First-principles data

Formula, Case, Method, Remark, Initial-state In 1s binding-energy shift (relative to its element's mean in the defect-free film) [eV], Initial-state In 1s binding-energy shift (relative to the same atom without the defect) [eV]
low-density a-InGaZnO4 (ρ = 5.24 g/cm³), "In atom (bonded to 4 O and 1 H; to 5 O without the defect; 1.97 Å from the defect) at an O vacancy holding one H (charge +1; as H on metal; the missing O was bonded to 1 In, 1 Ga and 1 Zn; nearest metals Zn at 1.9 Å, In at 2.2 Å, Zn at 2.7 Å, Ga at 2.9 Å and In at 3.2 Å)", r2SCAN, "not checked against measurements; a learned potential made the glass; without the cell's charged background, about 0.2 eV higher per unit of positive charge; with the core hole its sign may differ", 0.81, 0.23